DFT results

Within mBEEF, Ga substituting for Pt (Ga_Pt) in CrPtPd6 (space group #123) (on 1 of 4 sublattice sites) is found to have a density of states within about 0.4 eV of the Fermi level of 1.177 states/eV per atom, a spin polarisation near the Fermi level of 35.47 % and a largest spin moment on one atom of 3.561 μB.
Within LDA, the (100) surface of Rb3AuSn4 (space group Pmmn) (17.7 Å film) is found to have an ionization potential of 2.88 eV.
Within r²SCAN, MgZr3C2 (space group #194) is found to have a lattice constant a of 3.344 Å and a lattice constant c of 21.31 Å.
Within r²SCAN, a neutral vacancy on the Pd sublattice (V_Pd) (12-fold site) in La2Pd5Si2 (space group #123) (36 atoms per supercell, pure elements as reference) is found to have a defect formation energy of 1.53 eV.
A neutral Si-on-Ge antisite (Si_Ge) in Sc3Ni4Ge2Si2 (space group #71) (33 atoms per supercell, pure elements as reference) was studied in GGA-PBEsol, where its defect formation energy equals -0.08 eV.
Within HSE, CaPdSn (space group #157) is found to have a density of states within about 0.4 eV of the Fermi level of 0.366 states/eV per atom.
Sb substituting for Cd (Sb_Cd) in Mg2CdZnS4 (space group #121) (on 1 of 5 sublattice sites) was studied in GGA-PBEsol, where its substitution energy equals 2.79 eV.
Within GGA-PBEsol, a neutral Sn-on-Ag antisite (Sn_Ag) in Pd9Ag2Sn (space group #123) (24-atom supercell) is found to have a density of states within about 0.4 eV of the Fermi level of 0.811 states/eV per atom.
NbMo2Pt (space group #40) was studied in GGA-PBEsol, where its bulk modulus equals 262 GPa.
Fe2Co2SiGe (space group Pmn21) was studied in PET-OMat-S (machine-learned potential), where its bulk modulus equals 169 GPa.
A (100) film of Tl2HSBr (about 12 Å thick (on the ordered crystal's own axes), with Cs for the outermost Tl) was studied in mTASK, where its electron affinity equals 0.54 eV.
Within HSE, Ga2Al5P4As3 (space group #160) is found to have a theoretical widest gap near the Fermi level of 1.827 eV and a theoretical gap between filled and empty levels of 1.827 eV.